Relaxed structures from a DFT study of Ir on Ga's site in GaAl3P4 (P-43m)

They can include metastable forms and reference structures, such as a clean host or a free molecule. Learned potentials proposed many of the starting structures, and made any amorphous part.

A periodic cell (Al36Ga11IrP48, charge -1, atomic moments summing to 1.7 μB), relaxed in r2SCAN:
96
Lattice="5.4726 10.9453 5.4726 5.4726 5.4726 -10.9453 -5.4726 10.9453 -5.4726" pbc="T T T"
P 1.366 15.051 -12.321
Al 2.73 13.686 -10.952
Ga -0.002 16.417 -10.952
Al 2.737 19.155 -10.949
P 4.105 9.573 -9.579
P 1.371 12.315 -9.576
P -1.37 15.048 -9.576
P 4.106 15.047 -9.579
P 1.37 17.788 -9.576
P 4.106 20.521 -9.577
Al 5.487 8.189 -8.228
Al 2.739 10.937 -8.215
Al -0.005 13.675 -8.207
Al 5.481 13.687 -8.203
Al 2.738 16.414 -8.211
Al 5.479 19.154 -8.207
Al 2.739 21.89 -8.207
Al 5.455 24.642 -8.226
P 4.1 6.843 -6.85
P 1.369 9.576 -6.843
P 6.839 9.576 -6.845
P -1.377 12.316 -6.845
P 4.101 12.316 -6.846
P 1.367 15.049 -6.843
P 6.849 15.049 -6.84
P 4.101 17.787 -6.845
P 1.369 20.521 -6.841
P 6.845 20.52 -6.839
P 4.1 23.262 -6.84
Al 2.738 8.202 -5.477
Ir -5.47 10.938 -5.469
Ga -0.008 10.945 -5.475
Ga 5.476 10.946 -5.472
Al -2.756 13.661 -5.458
Al 2.737 13.681 -5.472
Al 8.227 13.697 -5.454
Ga 0 16.419 -5.468
Ga 5.481 16.418 -5.473
Al 8.229 19.134 -5.487
Al 2.741 19.154 -5.468
Ga 5.471 21.888 -5.476
P 1.368 6.842 -4.102
P -1.376 9.578 -4.107
P 4.102 9.576 -4.106
P -4.128 12.29 -4.128
P 1.37 12.315 -4.102
P 6.841 12.314 -4.1
P -1.372 15.048 -4.106
P 4.104 15.049 -4.104
P 9.597 15.071 -4.124
P 1.373 17.787 -4.104
P 6.848 17.787 -4.103
P 4.107 20.522 -4.103
Al -2.756 10.961 -2.755
Al 8.223 16.399 -2.753
Al 2.73 5.465 -2.733
Al -0.007 8.213 -2.742
Al 5.473 8.209 -2.736
Al 2.734 10.941 -2.734
Al -0.004 13.682 -2.735
Al 5.476 13.682 -2.732
Al -2.73 16.418 -2.73
Al 2.739 16.417 -2.733
Al 5.476 19.148 -2.742
Al 0.018 19.169 -2.719
Al 2.719 21.872 -2.722
P 1.367 4.1 -1.367
P -1.374 6.845 -1.374
P 4.099 6.844 -1.372
P 1.366 9.574 -1.367
P -1.373 12.316 -1.373
P 4.1 12.315 -1.371
P 1.369 15.048 -1.367
P 6.842 15.049 -1.365
P -1.371 17.796 -1.371
P 4.104 17.789 -1.372
P 1.348 20.544 -1.348
Ga -0.001 5.471 0
Al 2.742 8.214 0.008
Ga 5.472 10.945 0.008
Ga 0.001 10.955 0.001
Al 2.737 13.681 0.007
Al 8.203 13.675 0.004
Ga 0 16.427 0
Ga 5.469 16.415 -0.001
Al 2.719 19.17 -0.018
P 1.372 6.843 1.372
P 4.106 9.578 1.377
P 1.374 12.314 1.374
P 6.842 12.313 1.376
P 4.106 15.047 1.373
P 1.37 17.794 1.37
Al 2.731 16.415 2.731
Al 2.759 10.961 2.759
Al 5.459 13.662 2.756
P 4.133 12.287 4.133

A periodic cell (Al36Ga11IrP48, charge +1, atomic moments summing to 0.6 μB), relaxed in r2SCAN:
96
Lattice="5.4726 10.9453 5.4726 5.4726 5.4726 -10.9453 -5.4726 10.9453 -5.4726" pbc="T T T"
Al 0.035 13.69 -13.675
P 1.377 15.049 -12.294
P 4.1 23.262 -12.316
Ir 5.451 5.531 -10.963
Al 2.716 8.217 -10.933
Ga -0.008 10.965 -10.942
Al 2.746 13.675 -10.935
Ga 0.003 16.417 -10.935
Al 2.733 19.151 -10.947
Ga 5.471 21.888 -10.944
P 4.105 9.573 -9.584
P 1.372 12.314 -9.571
P -1.364 15.046 -9.572
P 4.103 15.053 -9.574
P 1.369 17.791 -9.574
P 4.098 20.526 -9.581
Al 2.735 5.509 -8.218
Al -0.01 8.223 -8.203
Al 5.45 8.192 -8.217
Al 2.737 10.94 -8.207
Al -2.741 10.985 -8.201
Al 0.012 13.69 -8.203
Al 5.467 13.68 -8.215
Al 2.732 16.42 -8.207
Al 8.169 16.407 -8.244
Al 0.004 19.158 -8.209
Al 5.459 19.156 -8.211
Al 2.736 21.897 -8.218
P 6.841 9.56 -6.861
P 9.558 17.752 -6.855
P 4.097 23.277 -6.856
P 4.104 6.84 -6.834
P 1.375 9.572 -6.841
P -1.353 12.314 -6.838
P 4.099 12.32 -6.847
P 1.369 15.061 -6.829
P 6.823 15.062 -6.847
P 4.088 17.798 -6.839
P 1.369 20.533 -6.846
P 6.833 20.52 -6.841
Al 2.742 2.752 -5.479
Ga 0.007 5.49 -5.473
Al 2.744 8.216 -5.465
Ga 0.018 10.943 -5.467
Ga 5.475 10.949 -5.489
Al -2.739 13.665 -5.494
Al 2.735 13.684 -5.469
Al 8.21 13.703 -5.507
Ga -0.013 16.423 -5.465
Ga 5.453 16.424 -5.473
Al 2.721 19.163 -5.469
Al -2.722 8.216 -5.431
P 9.656 15.107 -4.153
P 1.382 6.842 -4.098
P -1.34 9.576 -4.091
P 4.117 9.586 -4.105
P -4.112 12.213 -4.114
P 1.377 12.316 -4.098
P 6.856 12.335 -4.114
P -1.385 15.033 -4.101
P 4.095 15.059 -4.101
P 1.357 17.809 -4.08
P 6.824 17.795 -4.106
P 4.08 20.531 -4.093
Al 0.018 2.744 -2.75
Al -2.732 5.469 -2.732
Al 2.745 5.468 -2.733
Al 0.019 8.202 -2.722
Al -2.698 10.911 -2.701
Al 2.745 10.946 -2.735
Al 0.003 13.677 -2.735
Al 5.471 13.689 -2.747
Al 2.729 16.425 -2.729
Al -0.034 19.179 -2.723
P 1.367 4.102 -1.366
P -1.367 6.84 -1.369
P 4.103 6.848 -1.369
P 1.379 9.58 -1.365
P -1.364 12.321 -1.364
P 4.106 12.325 -1.376
P 1.365 15.053 -1.37
P 6.848 15.057 -1.387
P 4.093 17.804 -1.37
P 1.324 20.582 -1.276
Ga 0.002 5.475 0.002
Al 2.736 8.207 0.003
Ga -0.001 10.942 -0.001
Ga 5.471 10.952 -0.012
Al 2.736 13.685 -0.005
P 1.371 6.841 1.371
P 4.1 9.593 1.359
P 1.356 12.329 1.357
P 6.841 12.322 1.357
P 4.108 15.045 1.368
P 1.372 17.782 1.373
Al 2.732 5.467 2.733

A periodic cell (Al18Ga5IrP24, charge +2), relaxed in HSE06:
48
Lattice="-5.4726 -5.4726 5.4726 -5.4726 5.4726 5.4726 -5.4726 0 -10.9453" pbc="T T T"
Al -8.215 0.066 -8.194
P -6.85 1.392 -6.819
Al -8.188 -2.716 -5.532
Ga -5.473 0 -5.445
Al -8.206 2.743 -5.411
P -9.636 -4.158 -4.172
P -6.857 -1.391 -4.104
P -9.571 1.355 -4.102
Al -10.993 -2.721 -2.726
Al -2.745 -0.053 -2.747
Al -8.201 -0.012 -2.734
Al -10.879 2.745 -2.738
Al -5.469 2.721 -2.729
P -6.86 -4.107 -1.399
P -9.563 -1.398 -1.39
P -4.128 -1.364 -1.371
P -12.297 1.392 -1.394
P -6.845 1.362 -1.37
P -9.577 4.117 -1.352
P -15.104 -1.295 -1.31
Al -8.206 -2.757 -0.004
Ga -10.919 -0.002 -0.022
Ga -5.494 -0.001 0.012
Ir -0.005 0.004 0.005
Al -8.206 2.728 -0.004
P -1.325 -1.307 1.313
P -6.835 4.119 1.345
P -9.554 -4.105 1.39
P -12.285 -1.363 1.363
P -6.85 -1.395 1.382
P -9.568 1.363 1.361
P -4.12 1.392 1.39
Al -5.424 -2.72 2.717
Al -13.668 -0.055 2.738
Al -8.213 -0.011 2.727
Al -10.946 2.72 2.721
Al -5.537 2.747 2.732
P -9.554 -1.394 4.095
P -4.09 -1.356 4.084
P -6.843 1.356 4.096
P -6.779 -4.159 4.166
Ga -10.937 -0.002 5.434
Al -8.212 2.74 5.405
Al -8.223 -2.719 5.526
Ga -5.47 0.009 5.469
P -9.569 1.389 6.817
P -6.853 -1.351 6.855
Al -8.199 0.068 8.189

A periodic cell (Al18Ga5IrP24, charge +1, net moment 1 μB), relaxed in HSE06:
48
Lattice="-5.4726 -5.4726 5.4726 -5.4726 5.4726 5.4726 -5.4726 0 -10.9453" pbc="T T T"
P -6.84 1.382 -6.832
Al -8.198 -2.745 -5.521
Ga -5.466 -0.003 -5.462
Al -8.186 2.758 -5.451
P -9.627 -4.189 -4.208
P -6.862 -1.384 -4.119
P -9.571 1.385 -4.118
Al -10.968 -2.765 -2.772
Al -13.631 0.053 -2.778
Al -10.911 2.786 -2.773
Al -8.212 0 -2.749
Al -2.744 -0.035 -2.719
Al -5.46 2.73 -2.725
P -6.864 -4.106 -1.397
P -9.571 -1.406 -1.409
P -4.139 -1.368 -1.367
P -15.003 -1.275 -1.362
P -12.277 1.402 -1.408
P -6.845 1.362 -1.371
P -9.567 4.114 -1.368
Al -8.208 -2.744 -0.003
Ga -10.917 0 -0.034
Ga -5.495 -0.001 0.025
Al -8.205 2.733 -0.002
P -9.555 -4.106 1.388
P -12.274 -1.366 1.36
P -6.843 -1.405 1.403
P -1.408 -1.264 1.354
P -9.569 1.363 1.364
P -4.137 1.4 1.4
P -6.845 4.12 1.363
Al -13.672 -0.038 2.711
Al -8.203 0.001 2.742
Al -10.956 2.728 2.719
Al -5.451 -2.766 2.768
Al -2.781 0.053 2.772
Al -5.504 2.783 2.762
P -9.555 -1.38 4.111
P -4.108 -1.367 4.105
P -6.845 1.386 4.113
P -6.799 -4.187 4.209
Al -8.226 2.76 5.448
Al -8.22 -2.74 5.515
Ga -10.947 0.002 5.452
Ga -5.471 0.011 5.468
Ir -5.469 5.396 5.465
P -6.834 -1.364 6.833
P -9.574 1.383 6.832

A periodic cell (Al18Ga5IrP24, net moment 2 μB), relaxed in HSE06:
48
Lattice="-5.4726 -5.4726 5.4726 -5.4726 5.4726 5.4726 -5.4726 0 -10.9453" pbc="T T T"
P -6.875 1.391 -6.83
Al -8.227 -2.786 -5.482
Ga -5.499 0.002 -5.48
Al -8.227 2.796 -5.472
P -9.58 -4.21 -4.102
P -6.871 -1.388 -4.12
P -9.58 1.396 -4.116
P -4.113 1.369 -4.122
Al -10.95 -2.782 -2.756
Al -13.639 0.019 -2.772
Al -8.219 0.005 -2.754
Al -2.764 -0.02 -2.771
Al -10.936 2.792 -2.761
Al -5.485 -2.738 -2.744
P -9.577 -1.389 -1.398
P -4.123 -1.364 -1.38
P -12.289 1.389 -1.397
P -6.843 1.365 -1.38
P -9.572 4.109 -1.354
Al -8.208 -2.733 -0.002
Ga -10.93 0.002 -0.019
Ga -5.483 0.001 0.011
Al -8.206 2.729 -0.003
P -6.841 4.111 1.349
P -12.293 -1.362 1.372
P -6.836 -1.39 1.393
P -1.369 -1.253 1.366
P -9.571 1.367 1.374
P -4.126 1.388 1.39
Al -10.932 -2.736 2.736
Al -8.195 0.005 2.747
Al -5.466 -2.786 2.752
Al -13.65 -0.02 2.765
Al -2.776 0.02 2.766
Al -5.479 2.79 2.752
P -6.839 -4.214 4.103
P -9.544 -1.388 4.112
P -4.114 -1.394 4.112
P -12.303 1.369 4.116
P -6.836 1.395 4.11
Ir -5.47 -5.471 5.471
Al -8.188 -2.785 5.476
Ga -10.915 0.002 5.47
Ga -5.47 0.002 5.468
Al -8.188 2.796 5.465
P -6.827 -1.391 6.826
P -9.539 1.39 6.825
P -9.576 -1.256 9.57

A periodic cell (Al18Ga5IrP24, charge -1, net moment 3 μB), relaxed in HSE06:
48
Lattice="-5.4726 -5.4726 5.4726 -5.4726 5.4726 5.4726 -5.4726 0 -10.9453" pbc="T T T"
P -6.844 1.372 -6.851
Al -8.23 -2.75 -5.468
Ga -5.469 0.006 -5.488
Al -8.226 2.75 -5.497
P -9.602 -4.123 -4.13
P -6.841 -1.367 -4.117
P -9.574 1.375 -4.106
Al -10.938 -2.75 -2.762
Al -10.964 2.749 -2.755
Al -5.478 -2.729 -2.735
Al -13.696 -0.013 -2.72
Al -8.212 0 -2.746
Al -2.711 0.02 -2.72
P -6.849 -4.105 -1.372
P -9.583 -1.368 -1.373
P -4.09 -1.373 -1.378
P -12.316 1.371 -1.369
P -6.841 1.374 -1.38
P -9.572 4.1 -1.38
Al -8.206 -2.727 -0.002
Ga -10.953 0.001 0.001
Ga -5.461 0.001 -0.01
Al -8.208 2.743 -0.003
P -1.345 -1.347 1.346
P -9.567 -4.104 1.365
P -12.322 -1.373 1.37
P -6.831 -1.365 1.367
P -9.575 1.374 1.374
P -4.101 1.371 1.364
P -6.842 4.101 1.373
Al -10.938 -2.729 2.729
Al -13.703 0.018 2.712
Al -8.203 0.001 2.74
Al -2.719 -0.013 2.714
Al -5.452 2.749 2.749
Al -5.477 -2.751 2.753
P -6.814 -4.122 4.124
P -9.573 -1.368 4.11
P -4.097 -1.365 4.094
P -6.84 1.374 4.101
Al -8.185 -2.751 5.461
Ga -10.946 0.006 5.479
Ga -5.47 -0.007 5.469
Al -8.189 2.75 5.492
Ir -5.472 5.472 5.47
P -6.846 -1.363 6.842
P -9.571 1.37 6.845
P -9.599 -1.346 9.595

A periodic cell (Al18Ga5IrP24, charge -2, net moment 2 μB), relaxed in HSE06:
48
Lattice="-5.4726 -5.4726 5.4726 -5.4726 5.4726 5.4726 -5.4726 0 -10.9453" pbc="T T T"
P -9.59 -1.376 -6.825
P -6.842 1.373 -6.848
Al -8.25 -2.784 -5.451
Ga -5.467 0.007 -5.494
Al -8.222 2.777 -5.523
P -9.65 -4.176 -4.19
P -6.851 -1.363 -4.125
P -9.576 1.404 -4.114
Al -10.922 -2.787 -2.795
Al -13.653 -0.009 -2.758
Al -8.224 0.012 -2.756
Al -10.988 2.783 -2.769
Al -5.485 -2.72 -2.736
Al -2.69 0.048 -2.689
P -6.854 -4.103 -1.376
P -9.587 -1.373 -1.385
P -4.094 -1.368 -1.381
P -14.991 -1.315 -1.416
P -12.304 1.378 -1.373
P -6.843 1.377 -1.382
P -9.564 4.107 -1.389
Al -8.206 -2.717 -0.001
Ga -10.954 0.001 -0.005
Ga -5.46 0.001 -0.003
Al -8.209 2.75 -0.003
P -9.562 -4.103 1.37
P -12.319 -1.366 1.375
P -6.825 -1.371 1.38
P -1.416 -1.308 1.405
P -9.573 1.376 1.377
P -4.112 1.376 1.368
P -6.852 4.107 1.381
Al -10.931 -2.72 2.729
Al -13.725 0.047 2.682
Al -5.492 -2.787 2.788
Al -8.192 0.012 2.752
Al -2.761 -0.012 2.751
Al -5.43 2.782 2.762
P -9.567 -1.364 4.118
P -6.84 1.404 4.11
P -6.767 -4.174 4.184
Al -8.166 -2.783 5.446
Ga -10.949 0.008 5.487
Ga -5.471 -0.002 5.469
Al -8.191 2.779 5.519
Ir -5.468 5.316 5.464
P -6.825 -1.375 6.818
P -9.573 1.374 6.842

A periodic cell (Al18Ga5IrP24, charge -4), relaxed in HSE06:
48
Lattice="-5.4726 -5.4726 5.4726 -5.4726 5.4726 5.4726 -5.4726 0 -10.9453" pbc="T T T"
P -9.562 -1.369 -6.853
P -6.848 1.365 -6.865
Al -8.263 2.776 -5.556
Ga -5.469 0.018 -5.509
Al -8.283 -2.79 -5.425
P -9.647 -4.151 -4.149
P -6.837 -1.357 -4.125
P -9.581 1.391 -4.11
P -12.248 4.154 -4.145
Al -10.914 -2.778 -2.796
Al -8.231 0.005 -2.76
Al -11.028 2.76 -2.774
Al -5.482 -2.711 -2.722
Al -13.729 -0.06 -2.683
Al -2.659 0.062 -2.683
P -6.851 -4.104 -1.362
P -9.594 -1.356 -1.359
P -4.065 -1.375 -1.38
P -6.844 1.38 -1.389
P -9.578 4.09 -1.394
P -12.336 1.355 -1.346
Al -8.206 -2.708 0.003
Ga -10.975 -0.001 0.016
Ga -5.44 0 -0.023
Al -8.21 2.756 -0.003
P -4.079 1.355 1.341
P -9.57 -4.103 1.363
P -12.349 -1.374 1.373
P -6.816 -1.351 1.358
P -9.575 1.38 1.385
P -6.84 4.087 1.388
Al -10.939 -2.71 2.719
Al -2.683 -0.064 2.673
Al -13.754 0.062 2.675
Al -5.496 -2.78 2.787
Al -8.187 0.006 2.755
Al -5.391 2.757 2.768
P -6.77 -4.145 4.139
P -9.581 -1.358 4.118
P -6.837 1.391 4.108
P -4.155 4.145 4.13
Al -8.132 -2.786 5.418
Ga -10.95 0.015 5.504
Ga -5.469 -0.03 5.467
Ir -5.469 5.458 5.461
Al -8.15 2.78 5.553
P -6.848 -1.364 6.842
P -9.566 1.365 6.855

A periodic cell (Al18Ga5IrP24, charge -3, net moment 1 μB), relaxed in HSE06:
48
Lattice="-5.4726 -5.4726 5.4726 -5.4726 5.4726 5.4726 -5.4726 0 -10.9453" pbc="T T T"
P -6.815 -1.281 -9.594
P -6.869 1.373 -6.862
Ga -5.488 0.011 -5.517
Al -8.253 2.803 -5.547
Ir -10.936 5.464 -5.479
Al -8.26 -2.817 -5.444
P -9.591 -4.193 -4.117
P -6.852 -1.368 -4.135
P -9.577 1.402 -4.121
Al -10.912 -2.809 -2.794
Al -8.225 0.01 -2.768
Al -11.001 2.79 -2.782
Al -5.482 -2.717 -2.738
Al -13.671 -0.054 -2.735
Al -2.709 0.044 -2.741
P -9.587 -1.368 -1.387
P -4.083 -1.369 -1.393
P -12.307 1.363 -1.381
P -6.837 1.377 -1.396
P -9.567 4.099 -1.388
Al -8.202 -2.711 -0.006
Ga -10.953 0.002 -0.005
Ga -5.449 0.002 -0.015
Al -8.202 2.748 -0.012
P -9.586 -4.1 1.333
P -12.322 -1.37 1.366
P -6.813 -1.367 1.369
P -9.566 1.378 1.375
P -4.096 1.365 1.358
P -6.837 4.095 1.366
Al -10.925 -2.715 2.716
Al -2.732 -0.055 2.711
Al -13.691 0.045 2.718
Al -8.18 0.008 2.747
Al -5.487 -2.813 2.771
Al -5.406 2.786 2.762
P -6.803 -4.201 4.097
P -9.55 -1.374 4.115
P -4.106 -1.401 4.105
P -12.294 1.373 4.124
P -6.832 1.401 4.103
Al -8.135 -2.819 5.421
Ga -10.919 0.007 5.493
Ga -5.463 -0.02 5.458
Al -8.156 2.803 5.524
P -6.82 -1.395 6.815
P -9.535 1.368 6.835
P -9.592 -1.278 9.568

A periodic cell (Al18Ga5IrP24), relaxed in HSE06 with forces of up to 0.13 eV/Å left:
48
Lattice="-5.4726 -5.4726 5.4726 -5.4726 5.4726 5.4726 -5.4726 0 -10.9453" pbc="T T T"
P -6.834 1.37 -6.855
Al -8.201 -2.767 -5.508
Ga -5.458 0 -5.482
Al -8.164 2.768 -5.489
P -9.624 -4.233 -4.271
P -12.279 -1.381 -4.136
P -6.856 -1.373 -4.131
P -9.565 1.415 -4.127
Al -10.935 -2.813 -2.82
Al -5.493 -2.737 -2.751
Al -13.583 0.038 -2.8
Al -8.217 0.011 -2.76
Al -10.941 2.825 -2.801
Al -2.737 -0.012 -2.686
P -6.863 -4.11 -1.392
P -9.571 -1.412 -1.426
P -4.148 -1.367 -1.364
P -14.914 -1.249 -1.393
P -12.261 1.412 -1.419
P -6.844 1.366 -1.371
P -9.553 4.117 -1.388
Al -8.208 -2.738 -0.002
Ga -10.914 0.001 -0.048
Ga -5.503 -0.005 0.039
Al -8.207 2.741 -0.002
P -9.552 -4.11 1.389
P -12.268 -1.362 1.357
P -6.847 -1.412 1.424
P -1.476 -1.225 1.382
P -9.572 1.367 1.366
P -4.164 1.408 1.414
P -6.858 4.122 1.379
Al -10.926 -2.735 2.743
Al -13.679 -0.009 2.679
Al -5.482 -2.813 2.814
Al -8.2 0.014 2.757
Al -2.828 0.037 2.791
Al -5.476 2.825 2.794
P -9.563 -1.371 4.123
P -4.132 -1.385 4.127
P -6.847 1.415 4.124
P -6.816 -4.215 4.267
Ir -5.47 5.297 5.446
Al -8.227 -2.758 5.51
Ga -10.95 0.007 5.476
Ga -5.468 0.019 5.469
Al -8.238 2.781 5.487
P -9.572 1.379 6.851

A periodic cell (Al18Ga5IrP24, charge -2), relaxed in HSE06:
48
Lattice="-5.4726 -5.4726 5.4726 -5.4726 5.4726 5.4726 -5.4726 0 -10.9453" pbc="T T T"
P -6.856 -1.19 -9.557
P -6.905 1.395 -6.84
Ga -5.527 0.008 -5.509
Al -8.255 2.851 -5.518
Al -8.264 -2.853 -5.444
P -4.148 1.377 -4.155
P -9.556 -4.279 -4.073
P -6.883 -1.389 -4.131
P -9.591 1.43 -4.125
Al -10.916 -2.846 -2.784
Al -13.613 -0.03 -2.785
Al -8.238 0.018 -2.775
Al -2.777 0.012 -2.797
Al -10.991 2.837 -2.782
Al -5.487 -2.722 -2.739
P -9.584 -1.385 -1.403
P -4.114 -1.356 -1.387
P -12.289 1.383 -1.4
P -6.851 1.367 -1.387
P -9.575 4.104 -1.359
Al -8.207 -2.718 -0.001
Ga -10.94 0.005 -0.019
Ga -5.473 0.007 0.012
Al -8.209 2.738 -0.002
P -12.3 -1.357 1.381
P -6.827 -1.383 1.397
P -9.566 1.367 1.383
P -4.124 1.384 1.395
P -6.841 4.104 1.353
Al -10.929 -2.724 2.734
Al -5.497 -2.85 2.775
Al -13.638 0.012 2.79
Al -8.176 0.017 2.767
Al -2.801 -0.031 2.778
Al -5.425 2.837 2.776
P -6.857 -4.282 4.068
P -9.533 -1.389 4.124
P -4.14 -1.436 4.134
P -12.269 1.378 4.149
P -6.826 1.429 4.12
Al -8.15 -2.853 5.435
Ir -5.471 -5.465 5.471
Ga -10.891 0.006 5.5
Ga -5.471 -0.009 5.469
Al -8.16 2.85 5.513
P -6.803 -1.431 6.802
P -9.51 1.391 6.83
P -9.559 -1.188 9.551

A periodic cell (Al18Ga5IrP24, charge -1, net moment 1 μB), relaxed in HSE06:
48
Lattice="-5.4726 -5.4726 5.4726 -5.4726 5.4726 5.4726 -5.4726 0 -10.9453" pbc="T T T"
P -6.873 1.391 -6.829
Al -8.249 -2.821 -5.463
Ga -5.497 0.004 -5.485
Al -8.223 2.822 -5.502
P -9.628 -4.257 -4.161
P -6.879 -1.384 -4.127
P -9.584 1.429 -4.121
Al -10.929 -2.82 -2.788
Al -13.588 0.015 -2.821
Al -8.231 0.018 -2.765
Al -10.971 2.827 -2.772
Al -5.49 -2.728 -2.746
Al -2.739 0.011 -2.736
P -6.835 -4.102 -1.363
P -9.582 -1.391 -1.407
P -4.123 -1.36 -1.383
P -14.96 -1.224 -1.447
P -12.284 1.394 -1.403
P -6.847 1.368 -1.38
P -9.567 4.115 -1.365
Al -8.207 -2.724 -0.002
Ga -10.935 0.003 -0.025
Ga -5.479 0.002 0.017
Al -8.207 2.74 -0.003
P -9.581 -4.102 1.357
P -12.293 -1.358 1.377
P -6.83 -1.393 1.403
P -1.447 -1.212 1.432
P -9.569 1.368 1.375
P -4.133 1.391 1.397
P -6.848 4.118 1.359
Al -10.927 -2.728 2.739
Al -13.677 0.012 2.731
Al -5.485 -2.825 2.784
Al -8.184 0.018 2.758
Al -2.825 0.013 2.813
Al -5.447 2.825 2.763
P -9.537 -1.383 4.119
P -4.142 -1.411 4.142
P -6.832 1.428 4.116
P -6.793 -4.258 4.161
Al -8.169 -2.819 5.458
Ga -10.918 0.005 5.477
Ga -5.471 0.011 5.469
Al -8.188 2.825 5.498
Ir -5.466 5.306 5.463
P -6.8 -1.409 6.796
P -9.54 1.392 6.823

A periodic cell (Al18Ga5IrP24, charge +2), relaxed in DD-RSH-CAM:
48
Lattice="-5.4726 -5.4726 5.4726 -5.4726 5.4726 5.4726 -5.4726 0 -10.9453" pbc="T T T"
Al -8.216 0.061 -8.191
P -6.852 1.392 -6.825
Al -8.187 -2.717 -5.529
Ga -5.474 -0.005 -5.449
Al -8.203 2.744 -5.414
P -9.634 -4.157 -4.166
P -6.862 -1.391 -4.099
P -9.565 1.362 -4.098
Al -10.993 -2.718 -2.723
Al -2.751 -0.05 -2.749
Al -8.2 -0.01 -2.731
Al -10.883 2.743 -2.737
Al -5.469 2.721 -2.726
P -6.855 -4.101 -1.398
P -9.557 -1.401 -1.39
P -4.124 -1.37 -1.375
P -12.305 1.391 -1.397
P -6.848 1.366 -1.369
P -9.572 4.113 -1.362
P -15.105 -1.296 -1.309
Al -8.206 -2.76 -0.004
Ga -10.921 -0.003 -0.022
Ga -5.49 -0.002 0.013
Al -8.207 2.73 -0.004
P -1.321 -1.304 1.313
P -9.559 -4.101 1.389
P -12.288 -1.368 1.368
P -6.853 -1.4 1.381
P -9.564 1.366 1.363
P -4.112 1.393 1.394
P -6.843 4.115 1.354
Al -5.423 -2.719 2.715
Al -13.661 -0.051 2.741
Al -8.212 -0.012 2.723
Al -10.946 2.722 2.717
Al -5.534 2.746 2.731
P -9.551 -1.393 4.09
P -4.09 -1.362 4.087
P -6.85 1.362 4.092
P -6.782 -4.157 4.161
Ga -10.938 -0.007 5.438
Al -8.212 2.741 5.41
Ir -5.476 -5.462 5.476
Al -8.225 -2.717 5.523
Ga -5.471 0.015 5.469
P -9.566 1.39 6.821
P -6.854 -1.357 6.854
Al -8.2 0.063 8.186

A periodic cell (Al18Ga5IrP24, charge +1, net moment 1 μB), relaxed in DD-RSH-CAM:
48
Lattice="-5.4726 -5.4726 5.4726 -5.4726 5.4726 5.4726 -5.4726 0 -10.9453" pbc="T T T"
P -6.845 1.38 -6.839
Al -8.199 -2.746 -5.519
Ga -5.468 -0.006 -5.461
Al -8.184 2.76 -5.456
P -9.635 -4.187 -4.205
P -6.866 -1.388 -4.111
P -9.567 1.397 -4.114
Al -10.965 -2.761 -2.763
Al -13.628 0.043 -2.787
Al -10.915 2.784 -2.763
Al -8.21 0.006 -2.749
Al -2.744 -0.032 -2.718
Al -5.463 2.728 -2.725
P -6.861 -4.102 -1.398
P -9.559 -1.403 -1.409
P -4.134 -1.372 -1.373
P -15.003 -1.274 -1.367
P -12.29 1.398 -1.411
P -6.848 1.364 -1.368
P -9.562 4.114 -1.374
Al -8.208 -2.749 -0.003
Ga -10.92 -0.002 -0.036
Ga -5.492 -0.004 0.026
Al -8.206 2.736 -0.003
P -9.556 -4.103 1.392
P -12.28 -1.368 1.365
P -6.855 -1.404 1.403
P -1.406 -1.264 1.361
P -9.565 1.365 1.363
P -4.128 1.397 1.405
P -6.851 4.119 1.367
Al -13.671 -0.032 2.712
Al -8.204 0.006 2.743
Al -10.954 2.726 2.716
Al -5.451 -2.762 2.757
Al -2.786 0.045 2.779
Al -5.5 2.784 2.756
P -9.551 -1.386 4.103
P -4.113 -1.377 4.109
P -6.848 1.398 4.108
P -6.792 -4.181 4.205
Al -8.22 -2.742 5.514
Ga -10.944 -0.002 5.452
Ga -5.47 0.019 5.469
Al -8.226 2.764 5.452
Ir -5.471 5.396 5.464
P -6.828 -1.374 6.829
P -9.569 1.382 6.835

A periodic cell (Al18Ga5IrP24, net moment 2 μB), relaxed in DD-RSH-CAM:
48
Lattice="-5.4726 -5.4726 5.4726 -5.4726 5.4726 5.4726 -5.4726 0 -10.9453" pbc="T T T"
P -6.88 1.396 -6.832
Al -8.231 -2.79 -5.481
Ga -5.501 0.002 -5.48
Al -8.231 2.8 -5.474
P -9.581 -4.216 -4.103
P -6.875 -1.393 -4.118
P -9.578 1.399 -4.114
Al -10.949 -2.786 -2.76
Al -13.639 0.019 -2.772
Al -8.22 0.005 -2.755
Al -2.763 -0.02 -2.77
Al -10.937 2.797 -2.765
Al -5.486 -2.738 -2.744
P -6.833 -4.102 -1.359
P -9.576 -1.393 -1.402
P -4.121 -1.367 -1.382
P -12.291 1.395 -1.402
P -6.845 1.366 -1.383
P -9.57 4.106 -1.356
Al -8.208 -2.733 -0.002
Ga -10.931 0.002 -0.021
Ga -5.483 0 0.013
Al -8.206 2.728 -0.003
P -9.583 -4.102 1.353
P -12.295 -1.365 1.374
P -6.837 -1.395 1.397
P -1.368 -1.246 1.365
P -9.569 1.368 1.377
P -4.125 1.393 1.395
P -6.844 4.109 1.351
Al -10.931 -2.737 2.736
Al -8.195 0.005 2.747
Al -5.466 -2.79 2.755
Al -13.651 -0.02 2.764
Al -2.776 0.021 2.765
Al -5.478 2.795 2.756
P -6.838 -4.22 4.104
P -9.54 -1.393 4.11
P -4.111 -1.397 4.109
P -6.838 1.399 4.107
Ir -5.471 -5.47 5.472
Al -8.185 -2.789 5.475
Ga -10.913 0.002 5.471
Ga -5.471 0.001 5.468
Al -8.184 2.799 5.466
P -6.83 -1.394 6.828
P -9.534 1.395 6.827
P -9.577 -1.249 9.572
